Stillinger-Weber (force field) gives ZnHgTe₂ (space group P4̄m2, no. 115) a volume of 31 Å³/atom.